First-principles data

According to DFT-PBEsol, V$_{2}$Ni (Fmmm) (-1% biaxial strain parallel to (010)) has a D(E) averaged from about 0.2 eV below to about 0.2 eV above E$_{F}$ of 0.984 states/eV per atom, a Fermi-surface average of v$_{F}$ of 3.400 10⁵ m/s, a strain energy E$_{s}$ of 2.301 meV per atom and an average of the two in-plane principal stresses (tension taken as positive) of -3.237 GPa.

At the DFT-PBEsol level, AgCuAl (I4mm) shows a D(E) averaged from about 0.2 eV below to about 0.2 eV above E$_{F}$ of 0.224 states/eV per atom, a Fermi-surface average of v$_{F}$ of 10.96 10⁵ m/s, a polycrystalline shear modulus in the Voigt-Reuss-Hill approximation of 31.79 GPa, an aggregate Young's modulus Y (VRH) of 88.16 GPa, an elastic stiffness c11 of 140.8 GPa and an elastic stiffness c12 of 136.5 GPa.

At the DFT-PBEsol level, Ca$_{2}$YS$_{3}$ (P-3m1) (-3% [0001] uniaxial strain) shows a D(E) averaged from about 0.2 eV below to about 0.2 eV above E$_{F}$ of 0.223 states/eV per atom, a strain energy E$_{s}$ of 5.735 meV per atom and a uniaxial stress (+ tensile, − compressive) of -2.788 GPa.

At the DFT-PBEsol level, SrHfSb (I4/mmm) shows a D(E) averaged from about 0.2 eV below to about 0.2 eV above E$_{F}$ of 0.920 states/eV per atom, a polycrystalline shear modulus in the Voigt-Reuss-Hill approximation of 29.77 GPa, an aggregate Young's modulus Y (VRH) of 73.76 GPa, an elastic stiffness c11 of 87.93 GPa, an elastic stiffness c12 of 43.94 GPa and an elastic stiffness c13 of 30.30 GPa.